Calculated properties

- tetragonal SrPt₄Ga₂ (001) surface (#136), thickness t = 8.0 Å: PBEsol surface energy per unit area 1.6 J/m²
- Ba2MgBi2 (Cmc21), (110) surface, 4.8 Å film: MACE-MPA-0+D3(BJ) (machine-learned potential) surface energy per unit area 0.6 J/m²
- tetragonal MnAuAg (100) surface (#107), thickness t = 6.6 Å: r2SCAN (remark: doubtful: it includes the strain energy of another functional's geometry) surface energy per unit area 1.3 J/m²
- orthorhombic Lu₂S₂Te (010) surface (#71), thickness t = 7.8 Å: PBEsol surface energy per unit area 0.5 J/m²
- tetragonal BaCuSeF (100) surface (#129), thickness t = 6.2 Å: PBEsol surface energy per unit area 0.5 J/m²
- hexagonal RhZn₂Ga (0001) surface (#194), thickness t = 15.8 Å: HSE12s (remark: doubtful: it includes the strain energy of another functional's geometry) surface energy per unit area 1.2 J/m²
- ScAlO₃ perovskite (100) surface, thickness t = 7.8 Å: r2SCAN surface energy per unit area 1.8 J/m²
- Hf3TiP4 (P3m1), (11-20) surface, 7.2 Å film: SevenNet-0 (machine-learned potential) surface energy per unit area 1.5 J/m²